At the PBE0-D3(BJ) level, gaseous PMe2(NHtBu) shows a shortest P-C bond in the coordination sphere of the central atom of 1.833 Å, a longest P–C distance from central atom to ligand of 1.843 Å, a r(P-N) between the central atom and the ligand of 1.703 Å, a q(P) of the central atom, IAO of 0.71 e and a q(P) of the central atom from Bader analysis of 1.78 e.